Simulation summary

formula, space group, case, method, remark, "E_b(solute–vacancy), with E_b > 0 for attraction [eV]"
vanadium mononitride, P-6m2, "vacancy-mediated Cd diffusion, on N's site, paired with a vacancy of N", r²SCAN, not checked against measurements; a structure wasn't relaxed in its final electronic state; the host rearranges differently round the pair and the lone vacancy, 1.08